{"formula": "Li₂YO₆I(112̄0) slab", "sg": "R3̄", "case": "7.7 Å slab", "xc": "HSE06", "IP [eV]": 7.31}
{"formula": "BaMgPtGe2", "sg": "I-4m2", "case": "(100) surface, 4.4 Å film", "xc": "SG4", "E_vac − EF [eV]": 2.61}
{"formula": "Ta₂Ni₃PdAu₂ intermetallic", "sg": "C222", "xc": "LDA", "remark": "doubtful: it includes the strain energy of another functional's geometry", "ΔEf [eV per atom]": -0.22}
{"formula": "MgAg₄Al₂ intermetallic", "sg": "R3̄m", "xc": "PET-OMat-S (machine-learned potential)", "VRH shear modulus G [GPa]": 27.99, "E_Hill [GPa]": 74.36, "second-order elastic constant C11 [GPa]": 127.4, "second-order elastic constant C12 [GPa]": 56.62, "second-order elastic constant C13 [GPa]": 43.79, "second-order elastic constant C33 [GPa]": 111.1}
{"formula": "SnGe₃SeSTe₂", "sg": "Pm", "xc": "PET-OMat-S (machine-learned potential)", "atomic volume [A^3/atom]": 27.7}
{"formula": "Ni5Ga6", "sg": "Immm", "xc": "r²SCAN", "a-axis lattice constant [Å]": 3.999, "cell length b [Å]": 5.830, "length of lattice vector c [Å]": 11.91, "crystallographic density Dx [g/cm³]": 8.516, "average nearest-neighbor distance ⟨dNN⟩ [Å]": 2.456, "minimum nearest-neighbour distance [Å]": 2.434}
{"formula": "K₄MgCdSn₂ intermetallic", "sg": "P6̄m2", "case": "(112̄0) surface, 7.8 Å slab", "xc": "r²SCAN+rVV10", "remark": "doubtful: it includes the strain energy of another functional's geometry", "γ_surf [J/m2]": 0.42}
{"formula": "hafnium selenide (HfSe)", "sg": "I4₁md", "case": "I substitutional on Se, substituted fraction x = 1/18", "xc": "PET-OMat-S (machine-learned potential)", "substitutional energy [eV]": 2.90}
{"formula": "Zr₄VC₂N₃", "sg": "Imm2", "case": "neutral vacancy on the Zr sublattice (site 4 of 4), periodic cell with 30 atoms", "xc": "PBEsol", "density of states N(E) averaged over approximately EF ± 0.4 eV [states/eV per atom]": 0.323}
{"formula": "LiP (lithium monophosphide)", "sg": "P2₁/c", "case": "Mg substitutional on Li (9-fold site), substituted fraction x = 1/32", "xc": "r²SCAN", "a-axis lattice constant [Å]": 5.609, "cell length b [Å]": 4.959, "length of lattice vector c [Å]": 10.22, "average distance from the dopant site to its 9 nearest neighbors [Å]": 2.805, "relative change in volume per atom [%]": 0.180}
{"formula": "NaTl2AlF6", "sg": "Fm-3m", "case": "neutral Al vacancy, 40-atom cell", "xc": "mTASK", "net spin magnetisation per cell [Bohr magnetons]": 1, "largest local magnetic moment (spin contribution) [Bohr magnetons]": 0.462}
{"formula": "yttrium scandium nitride (YScN₂)", "sg": "C2", "case": "neutral vacancy on the Sc sublattice (site 3 of 3), 36-atom simulation cell, with respect to the elemental phases", "xc": "LDA", "remark": "doubtful: it includes the strain energy of another functional's geometry", "E_f [eV]": 9.20}